Simulation summary

We ran Boltzmann equation in the hybrid HSE06, with Cd's mass set to 200.6 on CdAl4As4S [No. 160] (temperature: 300, mass of: Cd, mass: 200.6) and found that its off-diagonal share of the phonon thermal conductivity at 300 K in an HSE06 BTE calculation with the mass of one atomic species changed is 0.00 %, its HSE06-BTE ratio of four-phonon to total scattering for heat-conducting modes at T = 300 K, with the mass of one atomic species altered is 13.0 %, its MFP above which phonons carry half of the heat at 300 K (HSE06 Boltzmann transport, mass of one element altered) is 73.8 nm, its κL along a at 300 K (HSE06 BTE, one element's mass changed) is 23.19 W/mK, its κL along b at 300 K (BTE, HSE06, one element's mass modified) is 23.19 W/mK and its lattice thermal conductivity along the c axis at 300 K (BTE, HSE06) with the atomic mass of one element altered is 5.27 W/mK.
When ordered Cd0.2Zn0.8Te [No. 82] (temperature: 300, mass of: Cd, mass: 65.4) is calculated with Boltzmann equation in the hybrid HSE06, with Cd's mass set to 65.4, the off-diagonal share of the phonon thermal conductivity at 300 K in an HSE06 BTE calculation with the mass of one atomic species changed is 1.11 %, the HSE06-BTE ratio of four-phonon to total scattering for heat-conducting modes at T = 300 K, with the mass of one atomic species altered is 17.6 %, the MFP above which phonons carry half of the heat at 300 K (HSE06 Boltzmann transport, mass of one element altered) is 365.8 nm, the κL along a at 300 K (HSE06 BTE, one element's mass changed) is 12.85 W/mK, the κL along b at 300 K (BTE, HSE06, one element's mass modified) is 12.85 W/mK and the lattice thermal conductivity along the c axis at 300 K (BTE, HSE06) with the atomic mass of one element altered is 12.73 W/mK.
When scheelite-type strontium molybdate(VI) [No. 88] (temperature: 300, mass of: Sr, mass: 40.1) is calculated with Boltzmann equation in the hybrid HSE06, with Sr's mass set to 40.1, the off-diagonal share of the phonon thermal conductivity at 300 K in an HSE06 BTE calculation with the mass of one atomic species changed is 10.08 %, the HSE06-BTE ratio of four-phonon to total scattering for heat-conducting modes at T = 300 K, with the mass of one atomic species altered is 8.8 %, the MFP above which phonons carry half of the heat at 300 K (HSE06 Boltzmann transport, mass of one element altered) is 15.4 nm, the κL along a at 300 K (HSE06 BTE, one element's mass changed) is 3.20 W/mK, the κL along b at 300 K (BTE, HSE06, one element's mass modified) is 3.20 W/mK and the lattice thermal conductivity along the c axis at 300 K (BTE, HSE06) with the atomic mass of one element altered is 2.77 W/mK.
We ran Boltzmann equation in the hybrid HSE06, with Sn's mass set to 28.1 on PbZn2SnN4 [No. 31] (temperature: 300, mass of: Sn, mass: 28.1) and found that its off-diagonal share of the phonon thermal conductivity at 300 K in an HSE06 BTE calculation with the mass of one atomic species changed is 0.37 %, its HSE06-BTE ratio of four-phonon to total scattering for heat-conducting modes at T = 300 K, with the mass of one atomic species altered is 4.9 %, its MFP above which phonons carry half of the heat at 300 K (HSE06 Boltzmann transport, mass of one element altered) is 499.3 nm, its κL along a at 300 K (HSE06 BTE, one element's mass changed) is 35.13 W/mK, its κL along b at 300 K (BTE, HSE06, one element's mass modified) is 31.10 W/mK and its lattice thermal conductivity along the c axis at 300 K (BTE, HSE06) with the atomic mass of one element altered is 32.63 W/mK.
When Zn2SnGeN4 [Pc] (temperature: 300, mass of: Ge, mass: 118.7) is calculated with Boltzmann equation in the hybrid HSE06, with Ge's mass set to 118.7, the off-diagonal share of the phonon thermal conductivity at 300 K in an HSE06 BTE calculation with the mass of one atomic species changed is 0.40 %, the HSE06-BTE ratio of four-phonon to total scattering for heat-conducting modes at T = 300 K, with the mass of one atomic species altered is 3.8 %, the MFP above which phonons carry half of the heat at 300 K (HSE06 Boltzmann transport, mass of one element altered) is 363.9 nm, the κL along a at 300 K (HSE06 BTE, one element's mass changed) is 45.00 W/mK, the κL along b at 300 K (BTE, HSE06, one element's mass modified) is 45.82 W/mK and the lattice thermal conductivity along the c axis at 300 K (BTE, HSE06) with the atomic mass of one element altered is 51.01 W/mK.
When MgO [Fm-3m] (temperature: 300, mass of: O, mass: 1.0) is calculated with Boltzmann equation in the hybrid HSE06, with O's mass set to 1, the off-diagonal share of the phonon thermal conductivity at 300 K in an HSE06 BTE calculation with the mass of one atomic species changed is 0.00 %, the HSE06-BTE ratio of four-phonon to total scattering for heat-conducting modes at T = 300 K, with the mass of one atomic species altered is 6.0 %, the MFP above which phonons carry half of the heat at 300 K (HSE06 Boltzmann transport, mass of one element altered) is 93.9 nm, the κL along a at 300 K (HSE06 BTE, one element's mass changed) is 92.92 W/mK, the κL along b at 300 K (BTE, HSE06, one element's mass modified) is 92.92 W/mK and the lattice thermal conductivity along the c axis at 300 K (BTE, HSE06) with the atomic mass of one element altered is 92.92 W/mK.
We ran Boltzmann equation in the hybrid HSE06, with Mg's mass set to 200 on MgPt3O6 [No. 65] (temperature: 300, mass of: Mg, mass: 200.0) and found that its off-diagonal share of the phonon thermal conductivity at 300 K in an HSE06 BTE calculation with the mass of one atomic species changed is 1.00 %, its HSE06-BTE ratio of four-phonon to total scattering for heat-conducting modes at T = 300 K, with the mass of one atomic species altered is 12.0 %, its MFP above which phonons carry half of the heat at 300 K (HSE06 Boltzmann transport, mass of one element altered) is 32.4 nm, its κL along a at 300 K (HSE06 BTE, one element's mass changed) is 14.79 W/mK, its κL along b at 300 K (BTE, HSE06, one element's mass modified) is 11.96 W/mK and its lattice thermal conductivity along the c axis at 300 K (BTE, HSE06) with the atomic mass of one element altered is 26.96 W/mK.
We ran Boltzmann equation in the hybrid HSE06, with O's mass set to 64 on β-PtO2 [Pnnm] (temperature: 300, grain: 20, mass of: O, mass: 64.0) and found that its off-diagonal share of the phonon thermal conductivity at 300 K in an HSE06 BTE calculation with the mass of one atomic species changed is 0.54 %, its HSE06-BTE ratio of four-phonon to total scattering for heat-conducting modes at T = 300 K, with the mass of one atomic species altered is 5.0 %, its MFP above which phonons carry half of the heat at 300 K (HSE06 Boltzmann transport, mass of one element altered) is 46.4 nm, its κL along a at 300 K (HSE06 BTE, one element's mass changed) is 21.80 W/mK, its κL along b at 300 K (BTE, HSE06, one element's mass modified) is 21.96 W/mK and its lattice thermal conductivity along the c axis at 300 K (BTE, HSE06) with the atomic mass of one element altered is 34.87 W/mK.
We ran Boltzmann equation in the hybrid HSE06, with Te's mass set to 74.9 on CuGa3As2Te2 [No. 115] (temperature: 300, mass of: Te, mass: 74.9) and found that its off-diagonal share of the phonon thermal conductivity at 300 K in an HSE06 BTE calculation with the mass of one atomic species changed is 0.81 %, its HSE06-BTE ratio of four-phonon to total scattering for heat-conducting modes at T = 300 K, with the mass of one atomic species altered is 10.8 %, its MFP above which phonons carry half of the heat at 300 K (HSE06 Boltzmann transport, mass of one element altered) is 143.5 nm, its κL along a at 300 K (HSE06 BTE, one element's mass changed) is 14.17 W/mK, its κL along b at 300 K (BTE, HSE06, one element's mass modified) is 14.17 W/mK and its lattice thermal conductivity along the c axis at 300 K (BTE, HSE06) with the atomic mass of one element altered is 9.13 W/mK.
We ran Boltzmann equation in the hybrid HSE06, with Li's mass set to 69.7 on Li3BiS3 [R-3] (temperature: 300, mass of: Li, mass: 69.7) and found that its off-diagonal share of the phonon thermal conductivity at 300 K in an HSE06 BTE calculation with the mass of one atomic species changed is 22.00 %, its HSE06-BTE ratio of four-phonon to total scattering for heat-conducting modes at T = 300 K, with the mass of one atomic species altered is 11.0 %, its MFP above which phonons carry half of the heat at 300 K (HSE06 Boltzmann transport, mass of one element altered) is 33.2 nm, its κL along a at 300 K (HSE06 BTE, one element's mass changed) is 1.23 W/mK, its κL along b at 300 K (BTE, HSE06, one element's mass modified) is 1.23 W/mK and its lattice thermal conductivity along the c axis at 300 K (BTE, HSE06) with the atomic mass of one element altered is 1.26 W/mK.
When stishovite (silicon(IV) oxide) [No. 136] (temperature: 300, grain: 20, mass of: Si, mass: 103.3) is calculated with Boltzmann equation in the hybrid HSE06, with Si's mass set to 103.3, the off-diagonal share of the phonon thermal conductivity at 300 K in an HSE06 BTE calculation with the mass of one atomic species changed is 0.34 %, the HSE06-BTE ratio of four-phonon to total scattering for heat-conducting modes at T = 300 K, with the mass of one atomic species altered is 2.3 %, the MFP above which phonons carry half of the heat at 300 K (HSE06 Boltzmann transport, mass of one element altered) is 70.8 nm, the κL along a at 300 K (HSE06 BTE, one element's mass changed) is 50.71 W/mK, the κL along b at 300 K (BTE, HSE06, one element's mass modified) is 50.71 W/mK and the lattice thermal conductivity along the c axis at 300 K (BTE, HSE06) with the atomic mass of one element altered is 86.81 W/mK.
We ran Boltzmann equation in the hybrid HSE06, with O's mass set to 89 on Y2O2(O2) [No. 12] (temperature: 300, mass of: O, mass: 89.0) and found that its off-diagonal share of the phonon thermal conductivity at 300 K in an HSE06 BTE calculation with the mass of one atomic species changed is 1.81 %, its HSE06-BTE ratio of four-phonon to total scattering for heat-conducting modes at T = 300 K, with the mass of one atomic species altered is 5.3 %, its MFP above which phonons carry half of the heat at 300 K (HSE06 Boltzmann transport, mass of one element altered) is 24.2 nm, its κL along a at 300 K (HSE06 BTE, one element's mass changed) is 10.17 W/mK, its κL along b at 300 K (BTE, HSE06, one element's mass modified) is 9.41 W/mK and its lattice thermal conductivity along the c axis at 300 K (BTE, HSE06) with the atomic mass of one element altered is 10.21 W/mK.
When ordered Mg0.75Zn0.25O [No. 31] (temperature: 300, mass of: Zn, mass: 24.3) is calculated with Boltzmann equation in the hybrid HSE06, with Zn's mass set to 24.3, the off-diagonal share of the phonon thermal conductivity at 300 K in an HSE06 BTE calculation with the mass of one atomic species changed is 1.00 %, the HSE06-BTE ratio of four-phonon to total scattering for heat-conducting modes at T = 300 K, with the mass of one atomic species altered is 5.3 %, the MFP above which phonons carry half of the heat at 300 K (HSE06 Boltzmann transport, mass of one element altered) is 81.5 nm, the κL along a at 300 K (HSE06 BTE, one element's mass changed) is 71.74 W/mK, the κL along b at 300 K (BTE, HSE06, one element's mass modified) is 73.25 W/mK and the lattice thermal conductivity along the c axis at 300 K (BTE, HSE06) with the atomic mass of one element altered is 82.36 W/mK.
When Ca2YbO3 [No. 164] (temperature: 300, mass of: Yb, mass: 40.1) is calculated with Boltzmann equation in the hybrid HSE06, with Yb's mass set to 40.1, the off-diagonal share of the phonon thermal conductivity at 300 K in an HSE06 BTE calculation with the mass of one atomic species changed is 2.68 %, the HSE06-BTE ratio of four-phonon to total scattering for heat-conducting modes at T = 300 K, with the mass of one atomic species altered is 10.5 %, the MFP above which phonons carry half of the heat at 300 K (HSE06 Boltzmann transport, mass of one element altered) is 24.8 nm, the κL along a at 300 K (HSE06 BTE, one element's mass changed) is 18.19 W/mK, the κL along b at 300 K (BTE, HSE06, one element's mass modified) is 18.19 W/mK and the lattice thermal conductivity along the c axis at 300 K (BTE, HSE06) with the atomic mass of one element altered is 18.39 W/mK.
When ordered AgIn0.5Ga0.5S2 [No. 82] (temperature: 300, mass of: In, mass: 65.4) is calculated with Boltzmann equation in the hybrid HSE06, with In's mass set to 65.4, the off-diagonal share of the phonon thermal conductivity at 300 K in an HSE06 BTE calculation with the mass of one atomic species changed is 8.31 %, the HSE06-BTE ratio of four-phonon to total scattering for heat-conducting modes at T = 300 K, with the mass of one atomic species altered is 29.0 %, the MFP above which phonons carry half of the heat at 300 K (HSE06 Boltzmann transport, mass of one element altered) is 45.0 nm, the κL along a at 300 K (HSE06 BTE, one element's mass changed) is 1.35 W/mK, the κL along b at 300 K (BTE, HSE06, one element's mass modified) is 1.35 W/mK and the lattice thermal conductivity along the c axis at 300 K (BTE, HSE06) with the atomic mass of one element altered is 1.27 W/mK.
When ordered CdSiAs1.5P0.5 [No. 5] (temperature: 300, mass of: P, mass: 75.0) is calculated with Boltzmann equation in the hybrid HSE06, with P's mass set to 75, the off-diagonal share of the phonon thermal conductivity at 300 K in an HSE06 BTE calculation with the mass of one atomic species changed is 0.94 %, the HSE06-BTE ratio of four-phonon to total scattering for heat-conducting modes at T = 300 K, with the mass of one atomic species altered is 12.0 %, the MFP above which phonons carry half of the heat at 300 K (HSE06 Boltzmann transport, mass of one element altered) is 261.1 nm, the κL along a at 300 K (HSE06 BTE, one element's mass changed) is 8.08 W/mK, the κL along b at 300 K (BTE, HSE06, one element's mass modified) is 8.89 W/mK and the lattice thermal conductivity along the c axis at 300 K (BTE, HSE06) with the atomic mass of one element altered is 9.36 W/mK.